1. orthorhombic Rb2LiNbTe4 (Fddd, orthorhombic): r2SCAN+rVV10 mean surface energy of the equilibrium shape 0.22 J/m², share of the equilibrium shape on its main form of face 42 %, flatness of the equilibrium shape 1.1, elongation of the equilibrium shape 1.77, sphericity of the equilibrium shape 0.87, formation energy of a 5 nm particle -0.868 eV per atom
2. tetragonal SrMgSi2S6 (I4/mcm, tetragonal): r2SCAN+rVV10 mean surface energy of the equilibrium shape 0.35 J/m², share of the equilibrium shape on its main form of face 76 %, flatness of the equilibrium shape 1, elongation of the equilibrium shape 2.76, sphericity of the equilibrium shape 0.78, formation energy of a 5 nm particle -1.174 eV per atom
3. trigonal CsNaLiSb (P-3m1, trigonal): r2SCAN+rVV10 mean surface energy of the equilibrium shape 0.17 J/m², share of the equilibrium shape on its main form of face 61 %, flatness of the equilibrium shape 3.21, elongation of the equilibrium shape 1, formation energy of a 5 nm particle -0.532 eV per atom
4. In3W4N6 (P-6m2): r2SCAN+rVV10 mean surface energy of the equilibrium shape 1.19 J/m², share of the equilibrium shape on its main form of face 60 %, flatness of the equilibrium shape 3.18, elongation of the equilibrium shape 1, sphericity of the equilibrium shape 0.74, formation energy of a 5 nm particle -0.312 eV per atom
5. trigonal Rb4Ag33 (P-3, trigonal): r2SCAN+rVV10 mean surface energy of the equilibrium shape 0.29 J/m², share of the equilibrium shape on its main form of face 77 %, flatness of the equilibrium shape 5.86, elongation of the equilibrium shape 1, sphericity of the equilibrium shape 0.57, formation energy of a 5 nm particle 0.122 eV per atom
6. cubic La4IrCd6Sn6 (Im-3m, cubic), face: (1 0 0): GGA-PBEsol mean surface energy of the equilibrium shape 0.93 J/m², share of the equilibrium shape on its main form of face 40 %, flatness of the equilibrium shape 1, elongation of the equilibrium shape 1, sphericity of the equilibrium shape 0.95, formation energy of a 5 nm particle -0.351 eV per atom
7. monoclinic CsTi6SnBi3 (C2/m, monoclinic): r2SCAN+rVV10 mean surface energy of the equilibrium shape 0.38 J/m², share of the equilibrium shape on its main form of face 74 %, flatness of the equilibrium shape 5.18, elongation of the equilibrium shape 1, sphericity of the equilibrium shape 0.59, formation energy of a 5 nm particle -0.260 eV per atom
8. tetragonal NaTa9Bi2 (P4/mmm, tetragonal): r²SCAN mean surface energy of the equilibrium shape 0.70 J/m², share of the equilibrium shape on its main form of face 70 %, flatness of the equilibrium shape 4.49, elongation of the equilibrium shape 1, formation energy of a 5 nm particle 0.142 eV per atom
9. MgHg2ZnTe4 (I-42m), face: (0 0 1): r2SCAN+rVV10 mean surface energy of the equilibrium shape 0.33 J/m², share of the equilibrium shape on its main form of face 44 %, flatness of the equilibrium shape 1.32, elongation of the equilibrium shape 1, sphericity of the equilibrium shape 0.90, formation energy of a 5 nm particle -0.370 eV per atom
10. CsPd2AlGe (P4/nmm): r2SCAN+rVV10 mean surface energy of the equilibrium shape 0.27 J/m², share of the equilibrium shape on its main form of face 75 %, flatness of the equilibrium shape 5.8, elongation of the equilibrium shape 1, sphericity of the equilibrium shape 0.58, formation energy of a 5 nm particle -0.458 eV per atom
11. cubic HgGe20Sb3I3 (Pm-3n, cubic), face: (1 0 0): r2SCAN+rVV10 (remark: with most of the surface rearranged) mean surface energy of the equilibrium shape 0.82 J/m², flatness of the equilibrium shape 1, elongation of the equilibrium shape 1, sphericity of the equilibrium shape 0.96, formation energy of a 5 nm particle 0.098 eV per atom, share of the equilibrium shape on {100} 6 %
12. trigonal Hf3Ti4TlPbB12 (P3m1, trigonal): r²SCAN mean surface energy of the equilibrium shape 0.77 J/m², share of the equilibrium shape on its main form of face 81 %, elongation of the equilibrium shape 1